Computed values

## originally adsorbate-free amorphous Al2O3 following an uptake of 9.9 HF per nm², removal of one surface atom as H2O(g), periodic surface cell, 1.11 nm² in area
HSE06//r²SCAN+rVV10 results
remark: not checked against measurements; a rebuilt layer, which a real surface needn't reach; an upper bound; one patch of a glass that a learned potential made; the slab may be too thin
removal energy (at the easiest site found, with any ligands taken from the surface): 0.62 eV

## rearranged F-bearing amorphous HfO2 surface in which 0.8 O atoms per nm² have each been replaced by 2 F, removal of one surface atom as HfF4(g), periodic surface cell, 1.20 nm² in area
RPBE//r²SCAN+rVV10 results
remark: not checked against measurements; an upper bound; one patch of a glass that a learned potential made
removal energy (at the easiest site found, with any ligands taken from the surface): 1.86 eV

## initially unpassivated copper (111) surface with bromine adsorbed to an areal density of 13.7 atoms/nm², removal of one surface atom as CuBr2(g), periodic surface cell, 0.66 nm² in area
RPBE//r²SCAN+rVV10 results
remark: not checked against measurements; a rebuilt layer, which a real surface needn't reach; an upper bound
removal energy (at the easiest site found, with any ligands taken from the surface): 1.10 eV

## initially bare Al(110), after adsorbing 13.3 F per nm², removal of one surface atom as AlF(g), 0.90 nm² cell
rev-vdW-DF2//r²SCAN+rVV10 results
remark: not checked against measurements; a rebuilt layer, which a real surface needn't reach; an upper bound
removal energy (at the easiest site found, with any ligands taken from the surface): 2.44 eV

## initially bare Si0.5Ge0.5(100), with buckled dimers (p(2×2)), after adsorbing 3.3 Br per nm², removal of one surface atom as SiBr(g), periodic surface cell, 1.23 nm² in area
rev-vdW-DF2//r²SCAN+rVV10 results
remark: not checked against measurements; an upper bound; one random arrangement of the alloy
removal energy (at the easiest site found, with any ligands taken from the surface): 4.49 eV

## InP(110) slab, initially bare, with Cl surface coverage of 16.3 atoms per square nanometre, removal of one surface atom as InCl3(g), periodic surface cell, 1.47 nm² in area
r²SCAN+rVV10 results
remark: not checked against measurements; a rebuilt layer, which a real surface needn't reach; an upper bound
removal energy (at the easiest site found, with any ligands taken from the surface): 2.01 eV

## initially bare RuAl(110), after adsorbing 16.0 F per nm², removal of one surface atom as RuF5(g), 1.00 nm² cell
rev-vdW-DF2//r²SCAN+rVV10 results
remark: not checked against measurements; a rebuilt layer, which a real surface needn't reach; an upper bound; r2SCAN+rVV10's magnetism here may be an artefact
removal energy (at the easiest site found, with any ligands taken from the surface): 11.58 eV

## Si(100)-p(2×2) + 13.5 Cl/nm², adsorbed on the bare buckled-dimer surface, removal of one surface atom as SiCl2(g), periodic surface cell, 1.18 nm² in area
RPBE//r²SCAN+rVV10 results
remark: not checked against measurements; a rebuilt layer, which a real surface needn't reach; an upper bound
removal energy (at the easiest site found, with any ligands taken from the surface): 0.87 eV